Calculated properties

Formula & Symmetry & Theory & Absorptive part of the interband relative permittivity at 0.5 eV & Absorptive part of the interband relative permittivity at 0.75 eV & Absorptive part of the interband relative permittivity at 1 eV & Absorptive part of the interband relative permittivity at 1.25 eV & Absorptive part of the interband relative permittivity at 1.5 eV & Absorptive part of the interband relative permittivity at 2 eV \\
\hline
tetragonal Ca2MgAu3Al4 & P-4m2 & DFT-r2SCAN & 80 & 33 & 19 & 14 & 12 & 9.1 \\